| Compound | Space group | Case | Theory | Remark | Result |
|---|---|---|---|---|---|
| attack of H3PO4(aq) that breaks the Si–N bond of Si(OH)3-NH2 (a cluster representing silicon nitride) | - | no added explicit water, 1 mol L⁻¹ etchant, associative reaction path | ωB97M-V/C-PCM//B3LYP-D4 | this method missed its lab check; the change with temperature is unreliable; ωB97M-V's Si-N barriers are far below those from measured etch rates | log10 of the pseudo-first-order Eyring rate constant per bond in s⁻¹ at 80 °C and 1 mol/L etchant 10.9; log10 of the pseudo-first-order Eyring rate constant per bond in s⁻¹ at 160 °C and 1 mol/L etchant 10.5 |
| amorphous indium-zinc oxide (1:2 In:Zn) | - | O atom (bonded to 1 In and 3 Zn at 1.93 to 2.21 Å), pristine structure from quench run 7 | r2SCAN with semicore states | such values missed their lab check; a learned potential made the glass | ¹⁷O quadrupole coupling constant (C_Q) -1.37 MHz |
| a single Ir adatom at a B step (with a triangular microfacet) of Au(111) | - | - | transition-state theory on PBEsol with r2SCAN+rVV10's prefactor | the same calculation in r2SCAN+rVV10 missed its lab check on barriers; the adatom is metastable, as it's lower once it enters or rearranges the surface; functionals disagree on its spin; the prefactor is assumed, and may be tenfold off; only a scale, as the barrier is under 3 kT | frequency per pathway of exchange descent at the step edge at 25 °C 2.8e+11 s⁻¹; frequency per pathway of exchange descent at the step edge at 100 °C 4.1e+11 s⁻¹; frequency per pathway of exchange descent at the step edge at 250 °C 6.6e+11 s⁻¹; frequency per pathway of exchange descent at the step edge at 400 °C 8.5e+11 s⁻¹ |
| hydroxylated hexagonal-phase La2O3 (0001) (OH coverage = 10.0 nm⁻²) | - | reaction OH* + HCOOH → O2CH* + H2O (surface group's replacement), 1.20 nm² surface cell | r2SCAN+rVV10 | not checked against measurements | E_rxn at the most stable site found (separated products vs. separated reactants) -0.98 eV |
| wurtzite GaN | P63mc | Li on Ga's site, neutral, 2 unpaired electrons, averaged over directions | r2SCAN + T-matrix and Boltzmann transport | this method missed its lab check; leaves out scattering by the defect's spin or reorientation; the change in the bonds probably reaches beyond the atoms calculated; sensitive to a small gap between the defect's levels | defect concentration giving ΔκL/κL,0 = −10% at 300 K 3.5e+18 cm^-3; defect concentration giving ΔκL/κL,0 = −50% at 300 K 5e+19 cm^-3 |
| H-passivated Si(100)-(2×1), each dimer atom bonded to one H | - | reaction Si-H* + NiCp2 → Si-Ni(C5H5)* + CpH (ligand exchange on a hydrogen-ended surface), 1.18 nm² surface cell | r2SCAN+rVV10 | not checked against measurements; includes a rearrangement after desorption | E_des of the gaseous product -0.04 eV |
| silicon dangling bond bonded to three N with As substituted for the silicon atom, near the interface of Si3N4 on the polar faces of Al0.25Ga0.75N | - | N-face (000-1) Al0.25Ga0.75N/a-Si3N4 interface 2, 5.1 Å into the Si3N4 | HSE06 hybrid DFT | one site in one model; this method missed its lab check | isotropic 75As hyperfine parameter at the most spin-polarized atom in charge state -1 -9.8 MHz |
| ferroelectric orthorhombic HfO2 | - | titanium–fluorine defect pair (Ti(Hf)–F(O)), charge +2, spin 1/2, on the O site with 3 Hf at a mean 2.10 Å, about C1 symmetry, nucleus: O with 1 Ti at 2.10 Å, 2 Hf at 2.16 to 2.33 Å and 1 O at 2.23 Å, with the most spin | r2SCAN on HSE06 geometries | the electron may be partly the host's own | oxygen-17 quadrupole coupling constant (QCC) -7.65 MHz; net unpaired spin inside the atomic Voronoi polyhedron 0.551 electrons |
| single-layer ZrS2 stacked on polar single-layer CuBiP2S6 | - | √3×√3 on 1×1, 30° twist, polar layer lattice-matched by strain, its polarization P directed toward ZrS2, contact at its Cu-side surface | optB86b-vdW | not checked against measurements | energy of the ZrS2 valence-band top with respect to the polar layer's valence-band top -0.460 eV; ZrS2 VBM with respect to the vacuum level below the polar layer -6.826 eV; conduction-band minimum (CBM) energy of ZrS2, with the vacuum level below the polar layer set to zero -5.712 eV |
| amorphous SiO2 with 1.4 free OH per nm² | - | ligand transfer O* + BF3 → O-BF2* + F*, which hands F to a top Si atom (originally bonded to 4 O), 1.45 nm² cell | rev-vdW-DF2//r2SCAN+rVV10 | not checked against measurements; one patch of a glass that a learned potential made; the site is in a strained three-membered ring; the surface is metastable, as it has a lower form | Ea from the adsorbed state 0.32 eV; transition-state energy vs. reactants at infinite separation -0.07 eV; barrier height for the reverse reaction 1.57 eV; overall activation barrier (maximum energy increase from any state to a subsequent one) 0.32 eV |
| reaction Ni(CH3)Cl* + H* → NiCl* + CH4* on Al-terminated Ni2Al3(10-11) | - | - | optB88-vdW//rev-vdW-DF2 | this method puts whole depositions too far uphill | reaction energy E_rxn, non-interacting separate adsorbates 0.14 eV |
| a-In–Ga–Zn–O with cation ratio In:Ga:Zn = 2:3:1 | - | Ga atom (bonded to 4 O; 2.55 Å from the defect) at interstitial H (charge -1; as a hydroxyl; nearest metals Zn at 2.3 Å, Ga at 2.5 Å, In at 2.7 Å, In at 3.0 Å and Ga at 3.1 Å) | HSE06 on r2SCAN geometries | such values missed their lab check; a learned potential made the glass; it may ionize in a larger cell; metals trap two of the electrons, and in HSE06 such forms are almost never as stable as charge +1; includes a lasting rearrangement of the glass | gallium-71 quadrupolar coupling C_Q 13.5 MHz |
| wurtzite AlN | - | hydrogen–lithium defect pair (H(i)–Li(Al)), charge +1, spin 1, about Cs symmetry, nucleus: N with 4 Al at 1.87 to 1.90 Å, 2.91 Å from the atom with the most spin, mean of 2 alike | r2SCAN on HSE06 geometries | the ground state is unsure; in a test radical the isotropic part was over 25% off the all-electron value | ¹⁴N isotropic hyperfine coupling constant 2.03 MHz; dipolar hyperfine coupling T of ¹⁴N (A∥ = A_iso + 2T) 1.68 MHz |
| a bilayer of PtSSe (Se-Pt-S from the bottom) on PtSe2 in AbC CbA stacking | - | sites lettered from the bottom, anions in capitals, strained to a common lattice | r2SCAN+rVV10 | not checked against measurements | E − E(AbC AcB) 98.86 meV per unit cell; spacing of the atomic planes bounding the van der Waals gap 3.866 angstrom; Δφ (electrostatic potential in vacuum, above minus below) -720.6 mV |
| the reaction Ti(CH3)2Cp2* → Ti(CH3)Cp2* + CH3* on Si-terminated C54-TiSi2(111) precovered with 8.8 Cl per nm² | - | 1.82 nm² cell | harmonic transition-state theory on optB88-vdW//rev-vdW-DF2 | the same calculation in rev-vdW-DF2 missed its lab check on clean surfaces' barriers; the barrier may be far too high, as the path may not begin at the reactant's lowest pose; the surface itself rearranges; counts from the reactant's rearranged layer; the top may be too high, as its layer is in a higher form than the reactant's; may include a further rebuilding of the surface; any barrier to entering the layer is left out; no saddle, and the path may rise further; may be too fast, as any rise to the separated fragments isn't counted | log10 of the unblocked reaction probability per gas-surface encounter at 300 °C (no blocking by the layer) -5.0 |
| m-ZrO2 | - | niobium–chlorine defect pair (Nb(Zr)–Cl(O)), charge 0, spin 1, on the O site with 3 Zr at a mean 2.09 Å, about C1 symmetry, nucleus: Nb with 6 O at 2.11 to 2.24 Å and 1 Cl at 2.36 Å, part of the defect and with the most spin | PBEsol on HSE06 geometries | transition-metal guests' couplings missed their lab check; the orbital term is left out, and may be large | axial part (A∥ − A_iso)/2 of the niobium-93 hyperfine tensor 23.0 MHz |